Calculated properties

adsorbed SiCl on Si–Ti-terminated C54-TiSi2(131) (lattice constants ordered a < b < c) by rev-vdW-DF2 (remark: this method missed its lab check; some starts fell apart, so it may be short-lived) -> E_f [SiH4(g)/HCl(g)/H2(g) reference] -1.82 eV
Rh(CH3C(O)CHC(CH2)O)(acac)2 adsorbed on Si-terminated MnP-type RhSi(011) (axes b < a < c), acac: acetylacetonate by RPBE//rev-vdW-DF2 (remark: the same calculation in rev-vdW-DF2 missed its lab check) -> formation energy referenced to solid Rh and gas-phase CH4, H2O and H2 19.33 eV
surface vacancy on hcp Ru(11-20), non-reconstructed surface by RPBE (remark: not checked against measurements; uses lower magnetic states in which it wasn't relaxed; this ideal face wouldn't be stable in equilibrium) -> formation energy E_f, bulk reference 0.24 eV
Ta(N(CH3)2)N adsorbed on N-terminated ε-TaN(10-11) by rev-vdW-DF2 (remark: this method missed its lab check) -> formation energy referenced to solid Ta and gas-phase CH4, NH3 and H2 -0.51 eV
Mo/N-terminated β-Mo2N(001) with adsorbed Mo(HCl)(NH2)Cl2 by rev-vdW-DF2 (remark: this method missed its lab check; some starts fell apart, so it may be short-lived) -> formation energy referenced to solid Mo and gas-phase HCl, NH3 and H2 -4.36 eV
COH adsorbed on Mo(110) by r²SCAN+rVV10//rev-vdW-DF2 (remark: the same calculation in rev-vdW-DF2 missed its lab check) -> E_f [CH4(g)/H2O(g)/H2(g) reference] 1.01 eV
AlH(CH3) adsorbed on the CO-precovered (8.5 nm⁻²), Al/Ni-terminated NiAl(110) surface, simulation cell of 0.94 nm² in the surface plane by optB88-vdW//rev-vdW-DF2 (remark: the same calculation in rev-vdW-DF2 missed its lab check on clean surfaces; the layer rearranges into a higher form than its reference, and a lower one may exist) -> formation energy using bulk aluminum and the gas-phase CH4 molecule as references -0.13 eV
one F atom replacing one O atom in amorphous In-Ga oxide (In:Ga atomic ratio 2:1), O site, original bond lengths 1.85 Å (Ga), 2.07 Å (In), 2.11 Å (In), Fermi energy at the CBM, relative to ½F2 and ½O2 by r2SCAN (remark: a learned potential made the glass; not checked against measurements; one site in one model; may include the glass's own relaxation) -> energy required to form the defect in charge state +1 -1.02 eV
interstitial O in amorphous In-Zn oxide (In:Zn = 1:3), at a site where it rests at charge 0 as a peroxide ion, with O bonded to Zn at 1.95 Å, In at 2.21 Å, and O bonded to Zn at 1.95 Å, Zn at 2.06 Å, Fermi level at the conduction band minimum, against ½O2 by DD-PBE0 (remark: a learned potential made the glass; not checked against measurements, and a related check on crystals missed; a single hole may be bound too weakly; one site in one model; includes a lasting rearrangement of the glass) -> energy required to form the defect in charge state -1 0.74 eV
O2 interstitial in amorphous InGaZnO4 with a low mass density of 5.24 g cm⁻³, averaged over sites adjacent to voids, EF at the CBM, relative to O2 gas by HSE06 (remark: a learned potential made the glass; not checked against measurements, and a related check on crystals missed; without dispersion) -> energy required to form the defect in charge state 0 0.11 eV, energy required to form the defect in charge state -1 -0.18 eV, energy required to form the defect in charge state -2 -0.54 eV
PFO adsorbate on Ir(111) by rev-vdW-DF2 (remark: this method missed its lab check) -> E_f (vs. H2O(g), PH3(g), HF(g), H2(g)) -2.59 eV
near-interface V_O at Si(001)/SiO2, interface model 3, 2.7 Å inside amorphous SiO2 from interface 1, site with 2 bonds to Si, EF set at EV of Si, exchange with O2 molecules by r2SCAN (remark: one site in one model; not checked against measurements) -> formation energy of the +1 charge state 9.08 eV, formation energy of the 0 charge state 5.62 eV
cyclo-CH2CHCHCHCHCH adsorption structure on Rh(111) by r²SCAN+rVV10//rev-vdW-DF2 (remark: the same calculation in rev-vdW-DF2 missed its lab check; the slab's lower magnetic state isn't used) -> ΔE_form (ref. CH4(g) and H2(g)) 4.49 eV
interstitial chlorine in amorphous indium gallium zinc oxide (In:Ga:Zn = 3:2:1), at a site where it rests at charge -1 as a chloride ion, with Cl bonded to In at 2.56 Å, Zn at 2.64 Å, In at 2.94 Å, Fermi level at the conduction band minimum, against ½Cl2 by HSE06 (relaxed in HSE06) (remark: a learned potential made the glass; not checked against measurements; one site in one model) -> energy required to form the defect in charge state -1 -0.65 eV
CH3N(CH3)NH adsorbed on Hf/N-terminated HfN(100) by r²SCAN+rVV10//rev-vdW-DF2 (remark: the same calculation in rev-vdW-DF2 missed its lab check; the program warned about an electronic state) -> E_f [CH4(g)/NH3(g)/H2(g) reference] 1.55 eV
water molecule taken up intact or as two OH groups by an amorphous oxide of indium, gallium and zinc in the atomic ratio 3:1:1, mean over sites beside voids, Fermi level at the conduction band minimum, against water vapour by HSE06 (relaxed in HSE06) (remark: a learned potential made the glass; not checked against measurements, and a related check on crystals missed; without dispersion) -> formation energy (charge 0, as two hydroxyls) -0.90 eV, formation energy (charge 0, as a whole molecule) -0.42 eV